Within LDA+U, a substitutional Hf impurity at the Sc site (Hf_{Sc}) in Sc-Nb-Pt compound Sc2NbPt9 in P4/mmm, No. 123 (site fraction 1/4) is found to have a DOS within ~0.4 eV of EF of 0.337 states/eV per atom.
Within DFT-HSE06, a (11-20) slab of YCu3P2 (yttrium copper phosphide) in P-3m1, No. 164 (d_slab = 7.9 Å) is found to have an ionization potential of 3.83 eV.
Within DFT-r2SCAN, a (0001) slab of D019 MoIr3 (d_slab = 4.4 Å) is found to have a workfunction of 5.21 eV.
Within r2SCAN+SOC, HfTiRh2Si2 in Pmn21 is found to have an atomic volume of 15.0 Å³ per atom.
Within DFT-PBEsol, the Mn-Fe-Al compound MnFe5Al6 in Cmmm, No. 65 is found to have a polycrystalline P-wave velocity of 7.315 km s⁻¹, a transverse wave speed cT in a polycrystalline solid of 4.103 km s⁻¹ and an elastic Debye temperature θD of 599.0 K.
Within DFT-r2SCAN, a substitutional Co impurity at the Cr site (Co_{Cr}) in MoCrC2 (molybdenum chromium carbide) in P63/mmc, No. 194 (with 12.5% cobalt) is found to have a DOS within ~0.4 eV of EF of 0.541 states/eV per atom.
Zn substituting for Pd in VPd12 in Im-3 (1 in 24) was studied in DFT-PBEsol, where its DOS within ~0.4 eV of EF equals 1.115 states/eV per atom.
A15 wolfram was studied in r2SCAN+SOC (remark: doubtful), where its DOS within ~0.2 eV of EF equals 0.332 states/eV per atom.
A substitutional Zn impurity at the Sn site (Zn_{Sn}) in Sn6SiO8 in I-4m2, No. 119 (site fraction 1/12) was studied in SevenNet-l3i5+D3(BJ) (machine-learned potential), where its energy of substitution equals 0.98 eV.
Within HSE12+SOC, a (11-20) slab of CsHgBiF6 (cesium mercury bismuth fluoride) in P312, No. 149 (d_slab = 9.4 Å) is found to have a theoretical energy band gap of 4.83 eV.
The (100) surface of Ba3LaO4 in I4/mmm (13.4 Å film) was studied in DFT-r2SCAN, where its workfunction equals 2.50 eV.
A substitutional W impurity at the Mo site (W_{Mo}) (next to 3 Co, 6 Mo and 3 Ru) in Mo-Ru-Co compound MoRu5Co in P3m1, No. 156 (with 25% tungsten) was studied in DFT-PBEsol, where its a-axis lattice constant equals 2.689 Å, its c-axis lattice parameter equals 29.58 Å, its mean dopant-site bond length (CN = 12) equals 2.676 Å and its change in cell volume per atom equals 0.133 %.
Within DFT-PBEsol, a (1 0 0) slab of Pt-Sn compound Pt5Sn in C2/m, No. 12 (d_slab = 8.3 Å) is found to have a workfunction of 5.18 eV.
A substitutional As impurity at the W site (As_{W}) in zinc tungsten oxide in P2/c, No. 13 (site fraction 1/4) was studied in TASK, where its total spin moment ms of the cell equals 1 μ_B and its largest single-site spin moment (m_max) equals 0.188 μ_B.
Within BEEF-vdW, SrLaAuGe (strontium lanthanum gold germanide) in F-43m, No. 216 is found to have a DOS within ~0.2 eV of EF of 0.132 states/eV per atom.
Within optB86b-vdW, a substitutional Ir impurity at the Ti site (Ir_{Ti}) in L12 TiPt3 (site fraction 1/8) (remark: doubtful) is found to have a DOS within ~0.4 eV of EF of 0.749 states/eV per atom.